compound  space group  system  functional  result
W4CrGaB2  I4/mcm  NM calculation  DFT-r2SCAN  bulk modulus B 302 GPa
RbScO2  P6_3/mmc  -  DFT-r2SCAN  total magnetic moment per atom 0.0 μB per atom
Er3Cu3Sb4  I-43d  -  DFT-r2SCAN  volumetric mass density 9.15 g/cc; energy above the convex hull of competing phases 3 meV/atom
UZr2TaN4  R3m  -  DFT-r2SCAN  volume 12 Å³/atom
TiTa3B2N2  Amm2  -  DFT-r2SCAN  volume 11 Å³/atom
MnCo2B  Fm-3m  -  DFT-PBE  maximum local magnetic moment 2.37 μ_B; μ_0M 1.22 T; absolute DOS spin polarization at E_F 88 %; min(E_non-FM) − E_FM 88 meV per magnetic atom
FeRh2Cd  Fm-3m  -  DFT-r2SCAN  volume 15 Å³/atom
La4C3  I-43d  -  DFT-r2SCAN  volume 22 Å³/atom
Ti7O10  Cm  -  r2SCAN+U  volumetric mass density 4.55 g/cc; density of states at the Fermi level 0.117 per eV per atom
barium iodate  P-3  -  r2SCAN+rVV10  volume 18 Å³/atom
Sr2InIrO6  C2/m  -  DFT-r2SCAN  volumetric mass density 7.31 g/cc; energy above the convex hull of competing phases 10 meV/atom; cohesive energy (E_coh) 5.09 eV/atom
Ca3Ta2O8  P1  -  DFT-r2SCAN  volumetric mass density 6.09 g/cc; energy above the convex hull of competing phases 25 meV/atom; cohesive energy (E_coh) 6.76 eV/atom
Na2CoP  P4/nmm  -  DFT-r2SCAN  volumetric mass density 2.52 g/cc; energy above the convex hull of competing phases 73 meV/atom; cohesive energy (E_coh) 2.92 eV/atom; density of states at the Fermi level 0.45 per eV per atom
ZnMn4S5  R3m  -  DFT-HSE06  bandgap calculated with the HSE06 hybrid functional 3.30 eV
HgPt2I6  C2/m  -  DD-r2SCANH with spin-orbit coupling  difference between the lowest direct and fundamental band gaps (E_dir − E_g) in DD-r2SCANH 0.24 eV
Li2MnTe2  Ibam  -  r2SCAN+rVV10  volumetric mass density 4.50 g/cc; energy above the convex hull of competing phases 37 meV/atom; cohesive energy (E_coh) 3.23 eV/atom
Y2Co3Al  P6_3/mmc  -  DFT-r2SCAN  volume 17 Å³/atom
Y2ScRhSe6  P2_1/c  -  DFT-r2SCAN  total magnetic moment per atom 0.0 μB per atom
CdAlBO4  I-4  -  DFT-r2SCAN  formation enthalpy -2.5 eV/atom
MnF4  I41md  -  r2SCAN+U  volume 11 Å³/atom
GdPd2Pt2  Cmmm  -  DFT-r2SCAN  maximum local magnetic moment 7.00 μ_B; μ_0M 0.96 T; absolute DOS spin polarization at E_F 4 %; min(E_non-FM) − E_FM 0.0 meV per magnetic atom
TlIr2Te2Cl3  Cmcm  -  r2SCAN+rVV10  volume 25 Å³/atom
GaTaF6  Fm-3m  -  PBE0  formation enthalpy -3.0 eV/atom
RbTl4F5  I4/m  -  PBE0  volume 23 Å³/atom